Compound; Theory; Remark; Surface reaction energy ΔE, each adsorbate in its own cell [eV]
reaction of adsorbed cyclo[C(CH₂CH₃)CH(O)CHCHCHCH] with adsorbed O to adsorbed cyclo[C(CH₂CH₂)CH(O)CHCHCHCH] and OH on Ru(101̄5); optB88-vdW//rev-vdW-DF2; not checked against measurements; 0.06